First-principles data

- TaNbSn (space group I4mm): GGA-PBEsol DOS within ~0.2 eV of E_F 0.482 states/eV per atom, average band velocity magnitude at E_F 4.592 10⁵ m/s, G_VRH 88.44 GPa, Young's modulus (Voigt–Reuss–Hill average) 226.5 GPa, elastic stiffness c11 257.0 GPa, elastic stiffness c12 139.2 GPa
- PtPdNi2 (11-20) surface (space group R-3m), 8.0-Å-thick slab: WC DOS within ~0.2 eV of E_F 1.610 states/eV per atom, spin polarization around the Fermi energy -68.61 %, maximum atom-resolved spin moment 0.938 μ_B